Computed values

Calculations on the bond-cleaving attack of water, assisted by H3PO4, on the Si–N bond of the SiON cluster model Si(OSiH3)(NH2)2-NHSiH3 in the aqueous phase (1 M etchant, 3 more waters treated explicitly, associative channel) with PBE0-D3(BJ)/SMD//B3LYP-D4 (remark: this method missed its lab check; probably overstates the barrier, as another protonated group would leave first; another of the molecules may react from a side branch more easily; ωB97M-V's Si-N barriers are far below those from measured etch rates) yield an activation free energy at 25 °C (largest rise from the reactants or any earlier minimum) of 60.4 kJ mol⁻¹ and a log10 of the pseudo-first-order Eyring rate constant per bond in s⁻¹ at 25 °C and 1 mol/L etchant of 2.2.
Calculations on the aqueous oxidation of the Si-Si bond of SiF-Si at a corner of a ten-atom cage cut from silicon and capped with H, as on a (111) face (a cluster model of silicon) by H2O2 with F⁻ (extra explicit H2O: 3, etchant: 1 M and preassociated, oxidation: multistep) with PBE0-D3(BJ)/SMD//B3LYP-D4 (remark: this method missed its lab check) yield an activation free energy at 25 °C (largest rise from the reactants or any earlier minimum) of 69.0 kJ mol⁻¹ and a log10 of the Eyring rate constant per bond (s⁻¹) at 25 °C and 1 M preassociated etchant of 0.7.
With PBE0-D3(BJ)/SMD//B3LYP-D4, we obtain for the Si(SiH3)2F-SiH3 silicon model cluster with its Si-Si bond oxidized by H2O2 + F⁻ in aqueous solution (extra explicit H2O: 3, etchant: 1 M and preassociated, oxidation: multistep) (remark: this method missed its lab check) an activation free energy at 25 °C (largest rise from the reactants or any earlier minimum) of 35.6 kJ mol⁻¹ and a log10 of the Eyring rate constant per bond (s⁻¹) at 25 °C and 1 M preassociated etchant of 6.5.
With LC-ωPBE-D3(BJ)/SMD//B3LYP-D4, we obtain for the Si–Si bond-breaking reaction between water and SiF3-Si(SiH3)(GeH3)2 (a cluster representing SiGe) under aqueous conditions (associative route in pure H₂O, 3 explicit waters in addition to the reactants) (remark: this method missed its lab check) an activation free energy at 25 °C (largest rise from the reactants or any earlier minimum) of 91.8 kJ mol⁻¹ and a log10 of the Eyring rate constant per bond (s⁻¹) in pure water at 25 °C of -3.3.
Calculations on the aqueous cleavage of the Ge-Si bond of Ge(SiH3)3-SiH3 (a cluster model of SiGe) by HF2⁻ with NH4⁺ (3 further explicit waters, etchant at 1 mol/L, its parts already together, direct path with no adduct) with ωB97M-V/C-PCM//B3LYP-D4 (remark: this method missed its lab check; ωB97M-V's barriers for Ge and SiGe are far above those from measured etch rates) yield an activation free energy at 25 °C (largest rise from the reactants or any earlier minimum) of 191.5 kJ mol⁻¹ and a log10 of the Eyring rate constant per bond (s⁻¹) at 25 °C and 1 M preassociated etchant of -20.8.
With ωB97M-V/C-PCM//B3LYP-D4, we obtain for Si nitride Si-N bond cleavage by H2PO4⁻ (Si(NH2)(OH)2-NHSiH3 cluster, aqueous phase) (1 M etchant, 3 more waters treated explicitly, associative channel) (remark: this method missed its lab check; probably overstates the barrier, as another protonated group would leave first; ωB97M-V's Si-N barriers are far below those from measured etch rates) an activation free energy at 25 °C (largest rise from the reactants or any earlier minimum) of 46.2 kJ mol⁻¹ and a log10 of the pseudo-first-order Eyring rate constant per bond in s⁻¹ at 25 °C and 1 mol/L etchant of 4.7.
Calculations on Si–Sn oxidation by HO2⁻(aq) in SiGeSn modeled as the SiF3-SnH3 cluster (3 further explicit waters, etchant at 1 mol/L, a second alternative to the lowest path found, multistep oxidation) with PBE0-D3(BJ)/SMD//B3LYP-D4 (remark: this method missed its lab check) yield an activation free energy at 25 °C (largest rise from the reactants or any earlier minimum) of 45.9 kJ mol⁻¹.
Calculations on the aqueous cleavage of the Ge-N bond of GeF3-NH2 (a cluster model of the oxidised surface of a nitride of Ge) by HF with H3O⁺ (3 further explicit waters, etchant at 1 mol/L, its parts already together, associative path) with PBE0-D3(BJ)/SMD//B3LYP-D4 (remark: this method missed its lab check) yield an activation free energy at 25 °C (largest rise from the reactants or any earlier minimum) of 98.4 kJ mol⁻¹ and a log10 of the Eyring rate constant per bond (s⁻¹) at 25 °C and 1 M preassociated etchant of -4.4.
With PBE0-D3(BJ)/SMD//B3LYP-D4, we obtain for the aqueous cleavage of the Si-H bond of Si(OSiH3)(SiH3)2-H (a cluster model of silicon's native oxide) by HF with H3O⁺ (associative mechanism, 3 additional explicit waters, preformed etchant complex at 1 mol/L) (remark: this method missed its lab check) an activation free energy at 25 °C (largest rise from the reactants or any earlier minimum) of 80.6 kJ mol⁻¹ and a log10 of the Eyring rate constant per bond (s⁻¹) at 25 °C and 1 M preassociated etchant of -1.3.
With PBE0-D3(BJ)/SMD//B3LYP-D4, we obtain for the aqueous cleavage of the Si-N bond of SiCl(OH)2-NHSiH3 (a cluster model of nitride with leftover Cl) by H2PO4⁻ (3 further explicit waters, etchant at 1 mol/L, associative path) (remark: this method missed its lab check; ωB97M-V's Si-N barriers are far below those from measured etch rates) an activation free energy at 25 °C (largest rise from the reactants or any earlier minimum) of 21.0 kJ mol⁻¹ and a log10 of the pseudo-first-order Eyring rate constant per bond in s⁻¹ at 25 °C and 1 mol/L etchant of 9.1.
Calculations on In–O bond cleavage in InCl2(H2O)-OIn(OH)2(H2O) (a cluster model of In2O3) by HF in aqueous solution (1 M etchant, 3 more waters treated explicitly, bond from the metal to the incoming group forms first) with r²SCAN-D4/SMD//B3LYP-D4 (remark: this method missed its lab check; the metal has fewer neighbors than in many solids, so may react far more easily than its film; the metal may hold too few waters; ωB97M-V's barriers on metals are below measured ones; forms with a further bridge, which can be much lower, were left out) yield an activation free energy at 25 °C (largest rise from the reactants or any earlier minimum) of 31.8 kJ mol⁻¹ and a log10 of the pseudo-first-order Eyring rate constant per bond in s⁻¹ at 25 °C and 1 mol/L etchant of 7.2.
Calculations on W–O bond cleavage in WO2(OH)-OWO2OH (a cluster model of WO3) by H3PO4 in aqueous solution (1 M etchant, 3 more waters treated explicitly, bond from the metal to the incoming group forms first) with PBE0-D3(BJ)/SMD//B3LYP-D4 (remark: this method missed its lab check; the metal has fewer neighbors than in many solids, so may react far more easily than its film; the metal may hold too few waters; ωB97M-V's barriers on metals are below measured ones; forms with a further bridge, which can be much lower, were left out) yield an activation free energy at 25 °C (largest rise from the reactants or any earlier minimum) of 45.9 kJ mol⁻¹ and a log10 of the pseudo-first-order Eyring rate constant per bond in s⁻¹ at 25 °C and 1 mol/L etchant of 4.8.
Calculations on the aqueous cleavage of the Si-N bond of Si(OSi(OH)3)(OH)2-NHSiH3 (a cluster model of nitride with silica on it) by H2PO4⁻ (1 M etchant, 3 more waters treated explicitly, associative channel) with r²SCAN-D4/SMD//B3LYP-D4 (remark: this method missed its lab check; ωB97M-V's Si-N barriers are far below those from measured etch rates) yield an activation free energy at 25 °C (largest rise from the reactants or any earlier minimum) of 43.4 kJ mol⁻¹ and a log10 of the pseudo-first-order Eyring rate constant per bond in s⁻¹ at 25 °C and 1 mol/L etchant of 5.2.
With r²SCAN-D4/SMD//B3LYP-D4, we obtain for aqueous-phase scission of the Si-N linkage of the cluster Si(NH2)2(OH)-N(SiH3)2 (model for Si3N4) by HO2⁻, keeping the anion's O-O bond unbroken (1 M etchant, 3 more waters treated explicitly, associative channel) (remark: this method missed its lab check; ωB97M-V's Si-N barriers are far below those from measured etch rates) an activation free energy at 25 °C (largest rise from the reactants or any earlier minimum) of 56.3 kJ mol⁻¹ and a log10 of the pseudo-first-order Eyring rate constant per bond in s⁻¹ at 25 °C and 1 mol/L etchant of 2.9.
With ωB97M-V/C-PCM//B3LYP-D4, we obtain for Zn–S bond cleavage in Zn(OH)(H2O)2-SH (a cluster model of ZnS) by H3PO4 in aqueous solution (3 additional explicit waters, etchant concentration 1 mol L⁻¹, via initial coordination of the entering ligand to the metal, not the lowest route located) (remark: this method missed its lab check; the metal has fewer neighbors than in many solids, so may react far more easily than its film; the metal may hold too few waters; ωB97M-V's barriers on metals are below measured ones) an activation free energy at 25 °C (largest rise from the reactants or any earlier minimum) of 72.2 kJ mol⁻¹.
With r²SCAN-D4/SMD//B3LYP-D4, we obtain for the aqueous cleavage of the Si-O bond of Si(OSiH3)F2-OSiH3 (a cluster model of SiO2) by HF2⁻ (no further explicit waters, etchant at 1 mol/L, associative path) (remark: this method missed its lab check; with so few waters the barrier may be far off) an activation free energy at 25 °C (largest rise from the reactants or any earlier minimum) of 62.1 kJ mol⁻¹ and a log10 of the pseudo-first-order Eyring rate constant per bond in s⁻¹ at 25 °C and 1 mol/L etchant of 1.9.
With ωB97M-V/C-PCM//B3LYP-D4, we obtain for the aqueous oxidation of the Si-Si bond of SiH2(NH2)-SiH3 (a cluster model of silicon-rich nitride) by H2O2 (with 3 more explicit water molecules and 1 mol dm⁻³ etchant, oxidation in more than one step, not the most favourable route found) (remark: this method missed its lab check; rough, as a constrained structure stands in for a saddle; probably too high, as this functional overestimates saddles with a long O-O bond) an activation free energy at 25 °C (largest rise from the reactants or any earlier minimum) of 82.6 kJ mol⁻¹.
Calculations on the aqueous cleavage of the Si-N bond of SiF3-NHSiH3 (a cluster model of silicon nitride) by H3PO4 (no further explicit waters, etchant at 1 mol/L, associative path) with LC-ωPBE-D3(BJ)/SMD//B3LYP-D4 (remark: this method missed its lab check; ωB97M-V's Si-N barriers are far below those from measured etch rates) yield an activation free energy at 25 °C (largest rise from the reactants or any earlier minimum) of 41.5 kJ mol⁻¹ and a log10 of the pseudo-first-order Eyring rate constant per bond in s⁻¹ at 25 °C and 1 mol/L etchant of 5.5.
With DLPNO-CCSD(T)/CBS//B3LYP-D4 plus ωB97M-V/SMD solvation, we obtain for Si–O bond cleavage in Si(OSiH3)(OH)2-OSiH3 (a cluster model of SiO2) by OH⁻ in aqueous solution (etchant at 1 mol/L, no additional explicit waters, associative path) (remark: this method missed its lab check; with so few waters the barrier may be far off) an activation free energy at 25 °C (largest rise from the reactants or any earlier minimum) of 60.7 kJ mol⁻¹ and a log10 of the pseudo-first-order Eyring rate constant per bond in s⁻¹ at 25 °C and 1 mol/L etchant of 2.2.
With ωB97M-V/C-PCM//B3LYP-D4, we obtain for the aqueous cleavage of the Si-O bond of Si(OSiH3)2(O⁻)-OSiH3 (a cluster model of SiO2 in an alkali) by HF (3 further explicit waters, etchant at 1 mol/L, associative path) (remark: this method missed its lab check) an activation free energy at 25 °C (largest rise from the reactants or any earlier minimum) of 44.4 kJ mol⁻¹ and a log10 of the pseudo-first-order Eyring rate constant per bond in s⁻¹ at 25 °C and 1 mol/L etchant of 5.0.
Calculations on Hf–O bond cleavage in HfF3-OHf(OH)3 (a cluster model of HfO2) by HF2⁻ in aqueous solution (3 additional explicit waters, etchant concentration 1 mol L⁻¹, via initial coordination of the entering ligand to the metal, not the lowest route located) with ωB97M-V/C-PCM//B3LYP-D4 (remark: this method missed its lab check; the metal has fewer neighbors than in many solids, so may react far more easily than its film; the metal may hold too few waters; ωB97M-V's barriers on metals are below measured ones; forms with a further bridge, which can be much lower, were left out) yield an activation free energy at 25 °C (largest rise from the reactants or any earlier minimum) of 57.1 kJ mol⁻¹.
Calculations on the aqueous cleavage of the In-N bond of InCl2(H2O)-NHIn(OH)2(H2O) (a cluster model of InN) by H2O2 (keeping its O-O bond) (1 M etchant, 3 more waters treated explicitly, bond from the metal to the incoming group forms first) with PBE0-D3(BJ)/SMD//B3LYP-D4 (remark: this method missed its lab check; the metal has fewer neighbors than in many solids, so may react far more easily than its film; the metal may hold too few waters; ωB97M-V's barriers on metals are below measured ones; forms with a further bridge, which can be much lower, were left out) yield an activation free energy at 25 °C (largest rise from the reactants or any earlier minimum) of 66.3 kJ mol⁻¹ and a log10 of the pseudo-first-order Eyring rate constant per bond in s⁻¹ at 25 °C and 1 mol/L etchant of 1.2.
With LC-ωPBE-D3(BJ)/SMD//B3LYP-D4, we obtain for the aqueous cleavage of the Ge-Si bond of Ge(SiH3)3-SiH3 (a cluster model of SiGe) by F⁻ with NH4⁺ (3 further explicit waters, etchant at 1 mol/L, its parts already together, direct path with no adduct) (remark: this method missed its lab check; a lower path may exist; ωB97M-V's barriers for Ge and SiGe are far above those from measured etch rates) an activation free energy at 25 °C (largest rise from the reactants or any earlier minimum) of 210.7 kJ mol⁻¹ and a log10 of the Eyring rate constant per bond (s⁻¹) at 25 °C and 1 M preassociated etchant of -24.1.
With ωB97M-V/SMD//B3LYP-D4, we obtain for the aqueous-phase germanium–silicon bond oxidation of Ge(SiH3)3-SiH3 (a model cluster for SiGe) with H2O2 as the oxidant and F⁻ present (extra explicit H2O: 3, etchant: 1 M and preassociated, oxidation: multistep) (remark: this method missed its lab check; ωB97M-V's barriers for Ge and SiGe are far above those from measured etch rates) an activation free energy at 25 °C (largest rise from the reactants or any earlier minimum) of 83.7 kJ mol⁻¹ and a log10 of the Eyring rate constant per bond (s⁻¹) at 25 °C and 1 M preassociated etchant of -1.9.
Calculations on the aqueous cleavage of the Si-N bond of Si(OH)3-NHSiH3 (a cluster model of silicon nitride) by OH⁻ (4 further explicit waters, etchant at 1 mol/L, associative path) with ωB97M-V/C-PCM//B3LYP-D4 (remark: this method missed its lab check; ωB97M-V's Si-N barriers are far below those from measured etch rates) yield an activation free energy at 25 °C (largest rise from the reactants or any earlier minimum) of 61.0 kJ mol⁻¹ and a log10 of the pseudo-first-order Eyring rate constant per bond in s⁻¹ at 25 °C and 1 mol/L etchant of 2.1.
With r²SCAN-D4/SMD//B3LYP-D4, we obtain for the GeH3-SiH3 + HF2⁻ + NH4⁺ reaction (aqueous, Ge-Si cleavage, SiGe cluster model) (1 M pre-complexed etchant, +3 explicit H2O, direct reaction, no adduct formed) (remark: this method missed its lab check; ωB97M-V's barriers for Ge and SiGe are far above those from measured etch rates) an activation free energy at 25 °C (largest rise from the reactants or any earlier minimum) of 158.0 kJ mol⁻¹ and a log10 of the Eyring rate constant per bond (s⁻¹) at 25 °C and 1 M preassociated etchant of -14.9.
With ωB97M-V/SMD//B3LYP-D4, we obtain for aqueous H2O2–HF oxidation of the Si–H bond of Si(GeH3)3–H as a molecular model of SiGe (3 extra waters included explicitly, relative to the preassociated etchant at 1 M, single-step oxidation path) (remark: this method missed its lab check) an activation free energy at 25 °C (largest rise from the reactants or any earlier minimum) of 145.1 kJ mol⁻¹ and a log10 of the Eyring rate constant per bond (s⁻¹) at 25 °C and 1 M preassociated etchant of -12.6.
Calculations on Sc–O bond cleavage in ScF2(H2O)-OSc(OH)2(H2O) (a cluster model of Sc2O3) by H2O2 in aqueous solution with the reagent's O–O bond left intact (1 M etchant, 3 more waters treated explicitly, bond from the metal to the incoming group forms first) with ωB97M-V/C-PCM//B3LYP-D4 (remark: this method missed its lab check; the metal has fewer neighbors than in many solids, so may react far more easily than its film; the metal may hold too few waters; ωB97M-V's barriers on metals are below measured ones; forms with a further bridge, which can be much lower, were left out) yield an activation free energy at 25 °C (largest rise from the reactants or any earlier minimum) of 55.3 kJ mol⁻¹ and a log10 of the pseudo-first-order Eyring rate constant per bond in s⁻¹ at 25 °C and 1 mol/L etchant of 3.1.
With ωB97M-V/SMD//B3LYP-D4, we obtain for the aqueous cleavage of the Ge-O bond of Ge(OH)3-OSiH3 (a cluster model of SiGe's oxide) by F⁻ (2 further explicit waters, etchant at 1 mol/L, associative path) (remark: this method missed its lab check) an activation free energy at 25 °C (largest rise from the reactants or any earlier minimum) of 57.1 kJ mol⁻¹, a log10 of the pseudo-first-order Eyring rate constant per bond in s⁻¹ at 25 °C and 1 mol/L etchant of 2.8 and a log_10 of the second-order transition-state theory rate constant per bond in M⁻¹ s⁻¹ (25 °C, dilute limit) of 5.1.
Calculations on the aqueous oxidation of the Ge-H bond of Ge(GeH3)2(OH)-H (a cluster model of germanium) by H2O2 (3 further explicit waters, etchant at 1 mol/L, an alternative to the lowest path found, multistep oxidation) with ωB97M-V/C-PCM//B3LYP-D4 (remark: this method missed its lab check; ωB97M-V's barriers for Ge and SiGe are far above those from measured etch rates) yield an activation free energy at 25 °C (largest rise from the reactants or any earlier minimum) of 163.3 kJ mol⁻¹.
With LC-ωPBE-D3(BJ)/SMD//B3LYP-D4, we obtain for Si–O bond cleavage in SiF3-OAl(OH)2(H2O) (aluminum silicate cluster model) by H3PO4 in aqueous solution (1 M etchant, 3 more waters treated explicitly, associative channel) (remark: this method missed its lab check; the metal has fewer neighbors than in many solids, so may react far more easily than its film; the metal may hold too few waters; forms with a further bridge, which can be much lower, were left out) an activation free energy at 25 °C (largest rise from the reactants or any earlier minimum) of 43.7 kJ mol⁻¹ and a log10 of the pseudo-first-order Eyring rate constant per bond in s⁻¹ at 25 °C and 1 mol/L etchant of 5.1.
With ωB97M-V/SMD//B3LYP-D4, we obtain for the aqueous AlCl2(H2O)-OAl(OH)2(H2O) + F⁻ reaction (Al–O cleavage, Al2O3 cluster model) (1 M etchant, 3 more waters treated explicitly, bond from the metal to the incoming group forms first) (remark: this method missed its lab check; the metal has fewer neighbors than in many solids, so may react far more easily than its film; the metal may hold too few waters; ωB97M-V's barriers on metals are below measured ones; forms with a further bridge, which can be much lower, were left out) an activation free energy at 25 °C (largest rise from the reactants or any earlier minimum) of 48.8 kJ mol⁻¹ and a log10 of the pseudo-first-order Eyring rate constant per bond in s⁻¹ at 25 °C and 1 mol/L etchant of 4.2.